Computed values

formula, symmetry, case, theory, remark, result
fluorinated bixbyite In2O3(111) with 3.4 F/nm², -, "ligand transfer F* + HI → I* + HF, which hands I to a top In atom (originally bonded to 3 O and 3 F), 1.78 nm^2 surface supercell", ωB97M-V//r²SCAN+rVV10, not checked against measurements; the reagent may bind far more strongly at the surface's O, "adsorption energy of the reactant in the initial state, negative when bound -0.29 eV"
ZB indium phosphide, -, "O_P-Cd_In, charge 0, atom: O with 3 In at 2.24 Å and 1 Cd at 2.69 Å, part of the defect", DFT (r2SCAN), HSE06 may give another structure, QTAIM atomic charge of O in the ground state -1.13 e
N vacancy near the interface of SiO2 on Si3N4 (model 2), -, "1.2 Å deep in amorphous Si3N4 measured from interface 2, site bonded to 3 Si atoms, Fermi level at its own VBM, N2 molecules as reservoir", HISS, one site in one model; not checked against measurements, formation energy (q = 0) 5.09 eV; formation energy (q = -1) 6.98 eV
2H-MoSe2 (P63/mmc) with Sb on 6.25% of the Se sites (2.0×10²¹ cm⁻³), -, "bulk layered crystal, periodic array of neutral dopants, at the undoped r2SCAN+rVV10 lattice", r²SCAN+rVV10, "not checked against measurements; rough, as the carriers share unlike valleys", mean normal strain (εxx + εyy + εzz)/3 on freeing the cell 0.314 %; c-axis lattice strain upon cell relaxation 0.336 %; stress-free strain perpendicular to c 0.302 %; doping-induced linear strain coefficient β (ε = βN) 1.55 Å^3; calculated lattice-strain component of ΔEg upon doping 0.012 eV
"fluorinated wurtzite ZnO(0001), with 5.6 bridging F per nm²", -, "etch step *ZnF2 + *O + HF(g) + H2O(g) → *ZnF2-F + *O-H + H2O(g), where F is shared with Zn and Zn (HF splitting its H-F bond over ZnF2 and O, with H2O as the proton's relay), 1.08 nm^2 surface supercell", r²SCAN+rVV10, not checked against measurements; the polar slab has an unscreened field, "total co-adsorption energy of the two molecules in the initial state, negative for binding -2.18 eV; minimum ΔE_rxn over the sites sampled (separated reactants → separated products) -1.03 eV"
N2H4* + O* → NH2NH* + OH* over Ru(10-15) at an O precoverage of 8.9 per nm², -, cell cross-section 1.35 nm^2, harmonic transition-state theory on RPBE//rev-vdW-DF2, "the layer rearranges into a higher form than its reference, and a lower one may exist; the search may have missed a lower arrangement of the layer", "base-10 logarithm of the per-site forward rate constant in s⁻¹ at 200 °C and unit coverages 9.7; base-10 logarithm of the per-site forward rate constant in s⁻¹ at 300 °C and unit coverages 10.2; base-10 logarithm of the per-site forward rate constant in s⁻¹ at 400 °C and unit coverages 10.5; log10 kb (s⁻¹ per site, unit coverages) at 300 °C 8.8"
wurtzite aluminum nitride, P6_3mc, "V_Al-Zr_Al, charge +1, spin 3/2, about Cs symmetry, nucleus: N with 3 Al at 1.87 to 1.89 Å, with the most spin, mean of 2 alike", PBEsol on HSE06 geometries, the ground state is unsure, ¹⁴N isotropic hyperfine coupling constant 7.03 MHz; ¹⁴N anisotropic hyperfine constant b (A∥ = a + 2b) 10.8 MHz; CQ(¹⁴N) 4.74 MHz; atomic spin population (Voronoi partitioning) 0.730 electrons
non-crystalline InGaZnO4 carrying 6.9 OH per nm² of surface, -, "C atom (in C4H12HfN2; bonded to 3 H and N; one of 4 alike) of the adsorbed product of the step O-H* + O-Hf(NMe2)3* → (O)2Hf(NMe2)2* + HNMe2 (earlier: Hf(NMe2)4 binds at O-H and loses NMe2 as HNMe2), at a coverage of 0.86/nm²", PBEsol ΔSCF on r²SCAN+rVV10 geometries, "not checked against measurements; one small patch, and a learned potential made the glass; the surface is metastable, as it has a lower form; the product may have lower forms", "C 1s CLS referenced to C bonded to 3 H and N in free Hf(NMe2)4, average of 8 like atoms -0.90 eV"